Computed values

Crystal  Symmetry  Method  Result
tetragonal Fe2Ni9Zn  P4/mmm, #123  r2SCAN  absorptive part of the interband relative permittivity at 3 eV 13; absorptive part of the interband relative permittivity at 5 eV 5.0
orthorhombic Cu5Pd5Y2  Pmmm, #47  r2SCAN  absorptive part of the interband relative permittivity at 0.5 eV 77; absorptive part of the interband relative permittivity at 0.75 eV 71; absorptive part of the interband relative permittivity at 1 eV 38; absorptive part of the interband relative permittivity at 1.25 eV 25; absorptive part of the interband relative permittivity at 1.5 eV 20; absorptive part of the interband relative permittivity at 2 eV 16
tetragonal In2Pd5Sn  I4/mmm, #139  r2SCAN  absorptive part of the interband relative permittivity at 3 eV 8.8; absorptive part of the interband relative permittivity at 5 eV 7.0
NbRu2Zn  P4/mmm  r2SCAN  absorptive part of the interband relative permittivity at 0.5 eV 45; absorptive part of the interband relative permittivity at 0.75 eV 19; absorptive part of the interband relative permittivity at 1 eV 13; absorptive part of the interband relative permittivity at 1.25 eV 20; absorptive part of the interband relative permittivity at 1.5 eV 23; absorptive part of the interband relative permittivity at 2 eV 27
tetragonal Hf3NbZn2  P4/mmm, #123  r2SCAN  absorptive part of the interband relative permittivity at 3 eV 17; absorptive part of the interband relative permittivity at 5 eV 12
TiPdZn2  F-43m  r2SCAN  absorptive part of the interband relative permittivity at 0.5 eV 0.41; absorptive part of the interband relative permittivity at 0.75 eV 28; absorptive part of the interband relative permittivity at 1 eV 56; absorptive part of the interband relative permittivity at 1.25 eV 44; absorptive part of the interband relative permittivity at 1.5 eV 27; absorptive part of the interband relative permittivity at 2 eV 15
tetragonal Ga2MgMn  P4/mmm, #123  r2SCAN  absorptive part of the interband relative permittivity at 0.5 eV 60; absorptive part of the interband relative permittivity at 0.75 eV 46; absorptive part of the interband relative permittivity at 1 eV 51; absorptive part of the interband relative permittivity at 1.25 eV 34; absorptive part of the interband relative permittivity at 1.5 eV 35; absorptive part of the interband relative permittivity at 2 eV 28
tetragonal CuGeP2  I-42d, #122  r2SCAN  absorptive part of the interband relative permittivity at 0.5 eV 28; absorptive part of the interband relative permittivity at 0.75 eV 18; absorptive part of the interband relative permittivity at 1 eV 11; absorptive part of the interband relative permittivity at 1.25 eV 7.4; absorptive part of the interband relative permittivity at 1.5 eV 7.9; absorptive part of the interband relative permittivity at 2 eV 2.2
tetragonal AlAu3Ca2Ge4  P-4m2, #115  r2SCAN  absorptive part of the interband relative permittivity at 0.5 eV 40; absorptive part of the interband relative permittivity at 0.75 eV 24; absorptive part of the interband relative permittivity at 1 eV 21; absorptive part of the interband relative permittivity at 1.25 eV 14; absorptive part of the interband relative permittivity at 1.5 eV 12; absorptive part of the interband relative permittivity at 2 eV 20
rhombohedral BaGePd2  R-3m, #166  r2SCAN  absorptive part of the interband relative permittivity at 0.5 eV 5.9; absorptive part of the interband relative permittivity at 0.75 eV 5.3; absorptive part of the interband relative permittivity at 1 eV 4.8; absorptive part of the interband relative permittivity at 1.25 eV 5.7; absorptive part of the interband relative permittivity at 1.5 eV 8.5; absorptive part of the interband relative permittivity at 2 eV 10
tetragonal AuHf4Zn  P4/mmm, #123  r2SCAN  absorptive part of the interband relative permittivity at 3 eV 19; absorptive part of the interband relative permittivity at 5 eV 7.4
hexagonal AgPb3Zr5  P6_3/mcm, #193  r2SCAN  absorptive part of the interband relative permittivity at 0.5 eV 43; absorptive part of the interband relative permittivity at 0.75 eV 25; absorptive part of the interband relative permittivity at 1 eV 26; absorptive part of the interband relative permittivity at 1.25 eV 26; absorptive part of the interband relative permittivity at 1.5 eV 22; absorptive part of the interband relative permittivity at 2 eV 18
monoclinic In5Ni2Sc4  P2/m, #10  r2SCAN  absorptive part of the interband relative permittivity at 0.5 eV 79; absorptive part of the interband relative permittivity at 0.75 eV 41; absorptive part of the interband relative permittivity at 1 eV 31; absorptive part of the interband relative permittivity at 1.25 eV 27; absorptive part of the interband relative permittivity at 1.5 eV 23; absorptive part of the interband relative permittivity at 2 eV 16
BaAg2Ga6  Immm  r2SCAN  absorptive part of the interband relative permittivity at 3 eV 17; absorptive part of the interband relative permittivity at 5 eV 4.3
monoclinic Ni2P4Pd2Ti3  Pm, #6  r2SCAN  absorptive part of the interband relative permittivity at 3 eV 14; absorptive part of the interband relative permittivity at 5 eV 7.4
Ca2IrN2  I4/mmm  r2SCAN  absorptive part of the interband relative permittivity at 3 eV 8.3; absorptive part of the interband relative permittivity at 5 eV 3.2